Task: estimate the r²SCAN on HSE06 geometries result for cobalt at the zinc position in ZnO (charge state +1, S = 2, approximately Cs symmetry).
Answer: summed spin population Σρ(Co) 3.00 electrons, summed spin population Σρ(O) 0.91 electrons and summed spin population Σρ(Zn) 0.09 electrons

Q: What does PBEsol on HSE06 geometries give for cobalt at a substitutional site in Si (q = 0, S = 1/2, approximately C_3v symmetry) (remark: not fully relaxed; another electronic state than HSE06's; may be spin-contaminated)?
A: The summed spin population Σρ(Co) is 0.53 electrons and the summed spin population Σρ(Si) is 0.47 electrons.